First-principles data

Task: estimate the HSE06 ΔSCF on r2SCAN+rVV10 geometries result for a Si atom (in C3H9Si; bonded to 3 C, and to O of the surface) of reacted SiHMe3 (split into C3H9Si (on O) and H (on Si)) on amorphous SiO2 after drying, with 1.4 free OH/nm² and exposed, strained Si centers (0.69 nm⁻² coverage) (remark: its lab check passed, but had no case like this; one small patch, and a learned potential made the glass; the surface is metastable, as it has a lower form; other products may be lower).
Answer: Si 2p3/2 XPS peak position on a binding-energy scale zeroed at the adsorbate-free surface's vacuum level and calibrated with one measured line 106.58 eV and Si 2p3/2 CLS relative to the substrate component -2.27 eV

Task: estimate the HSE06 ΔSCF on r2SCAN+rVV10 geometries result for a surface Si atom (bonded to 2 H and 2 Si; 0.1 Å above the adsorbate-free surface's top heavy atom) beside reacted F2 (split into 2 × F (on Si)) on Si(100)-(2×1):H with H–Si–Si–H dimers (0.85 nm⁻² coverage) (remark: other products may be lower).
Answer: Si 2p3/2 XPS peak position on a binding-energy scale zeroed at the adsorbate-free surface's vacuum level and calibrated with one measured line 104.24 eV and Si 2p3/2 CLS relative to the substrate component 0.33 eV

Q: What does PBEsol ΔSCF on r2SCAN+rVV10 geometries give for a Si atom (in C5H13O2Si; bonded to 2 O and C, and to 2 Mo of the surface) of reacted Si(nPr)(OMe)3 (split into C5H13O2Si (on Mo) and CH3O (on Mo)) on bare (110)-oriented molybdenum surface (0.65 nm⁻² coverage) (remark: its lab check passed, but had no case like this; other products may be lower)?
A: The Si 2p3/2 core-level binding energy relative to E_F (calibrated against one experimental peak) is 100.85 eV.

Task: estimate the HSE06 ΔSCF on r2SCAN+rVV10 geometries result for a Si atom (in C4H12NSi; bonded to N and 2 C, and to O of the surface) of the adsorbed product of the step O-H* + SiMe2(NMe2)2 → O-SiMe2(NMe2)* + HNMe2 on hydroxylated monoclinic HfO2(-111) surface (2.3 terminal OH/nm², 2.3 bridging OH/nm²) (0.76 nm⁻² coverage) (remark: its lab check passed, but had no case like this; the product may have lower forms).
Answer: Si 2p3/2 XPS peak position on a binding-energy scale zeroed at the adsorbate-free surface's vacuum level and calibrated with one measured line 106.06 eV

Q: What does r2SCAN ΔSCF on r2SCAN+rVV10 geometries give for a surface Si atom (bonded to 3 N, and to S of the adsorbate; 0.1 Å below the adsorbate-free surface's top heavy atom) beside reacted H2S (split into SH (on Si) and H (on N)) on clean β-Si3N4(0001) surface (0.67 nm⁻² coverage) (remark: its lab check passed, but had no case like this; the surface is metastable, as it has a lower form; other products may be lower)?
A: The Si 2p3/2 XPS peak position on a binding-energy scale zeroed at the adsorbate-free surface's vacuum level and calibrated with one measured line is 107.12 eV, the Si 2p3/2 CLS relative to the substrate component is 0.31 eV, the Si 2p3/2 BE shift from the substrate line (initial-state part only) is 0.30 eV and the ΔBE_final(Si 2p3/2) vs. substrate peak is 0.01 eV.

Q: What does PBEsol ΔSCF on r2SCAN+rVV10 geometries give for a surface Si atom (bonded to 4 Ni and Si, and to W of the adsorbate; 0.1 Å above the adsorbate-free surface's top heavy atom) beside reacted WF6 (split into F5W (on Si) and F (on Si)) on bare NiSi(010), in the setting Pnma, whose b is the shortest axis (coverage 0.89 per nm²) (remark: its lab check passed, but had no case like this; the thin slab distorts; the surface is metastable, as it has a lower form; other products may be lower)?
A: The Si 2p3/2 core-level binding energy relative to E_F (calibrated against one experimental peak) is 99.15 eV and the Si 2p3/2 CLS relative to the substrate component is -0.61 eV.

Task: estimate the r2SCAN ΔSCF on r2SCAN+rVV10 geometries result for a Si atom (bonded to 2 H, and to Ti of the surface) of intact adsorbed SiH2I2 on bare TiN(100) (coverage 0.86 per nm²) (remark: its lab check passed, but had no case like this; partly dissociated, with a bond stretched by over 18%).
Answer: Si 2p3/2 core-level binding energy relative to E_F (calibrated against one experimental peak) 99.76 eV

Task: estimate the RPBE ΔSCF on r2SCAN+rVV10 geometries result for a surface Si atom (bonded to 3 Co and 2 Si, and to O of the adsorbate; 0.1 Å below the adsorbate-free surface's top heavy atom) beside intact adsorbed W(CO)6 on clean CoSi2(111) with the surface stacking sequence Si/Co/Si (0.91 nm⁻² coverage) (remark: its lab check passed, but had no case like this; partly dissociated, with a bond stretched by over 18%; at best metastable, as a reacted form is lower).
Answer: Si 2p3/2 core-level binding energy relative to E_F (calibrated against one experimental peak) 99.71 eV and Si 2p3/2 CLS relative to the substrate component 0.21 eV

Q: What does PBEsol ΔSCF on r2SCAN+rVV10 geometries give for a Si atom (in H8NSi3; bonded to 2 H and N, and to O of the surface) of reacted trisilylamine (split into H8NSi3 (on O) and H (on Ga)) on amorphous InGaZnO4 with 6.9 OH groups/nm² (0.86 nm⁻² coverage) (remark: its lab check passed, but had no case like this; one small patch, and a learned potential made the glass; the surface is metastable, as it has a lower form; other products may be lower)?
A: The Si 2p3/2 XPS peak position on a binding-energy scale zeroed at the adsorbate-free surface's vacuum level and calibrated with one measured line is 106.08 eV.

Q: What does r2SCAN ΔSCF on r2SCAN+rVV10 geometries give for a Si atom (bonded to 3 H and N; one of 2 alike) of intact adsorbed trisilylamine on TiSi2(001) (Strukturbericht C54, clean surface) (0.64 nm⁻² coverage) (remark: its lab check passed, but had no case like this; the thin slab distorts; the surface is metastable, as it has a lower form; at best metastable, as a reacted form is lower; a bond of the surface opens)?
A: The Si 2p3/2 core-level binding energy relative to E_F (calibrated against one experimental peak) is 101.45 eV, the Si 2p3/2 CLS relative to the substrate component is 2.48 eV, the Si 2p3/2 BE shift from the substrate line (initial-state part only) is 1.07 eV and the ΔBE_final(Si 2p3/2) vs. substrate peak is 1.41 eV.

Task: estimate the RPBE ΔSCF on r2SCAN+rVV10 geometries result for a Si atom (bonded to 2 F, and to 3 Ru of the surface) of intact adsorbed SiF2 on bare Ru(0001) (coverage 0.99 per nm²) (remark: its lab check passed, but had no case like this).
Answer: Si 2p3/2 core-level binding energy relative to E_F (calibrated against one experimental peak) 100.38 eV

Q: What does PBEsol ΔSCF on r2SCAN+rVV10 geometries give for a Si atom (bonded to 2 Ni and Al of the surface) of reacted SiI4 (split into Si (on Al and Ni) and 4 × I (on Al and Ni)) on clean NiAl(110) surface (1.08 nm⁻² coverage) (remark: its lab check passed, but had no case like this; other products may be lower)?
A: The Si 2p3/2 core-level binding energy relative to E_F (calibrated against one experimental peak) is 98.92 eV.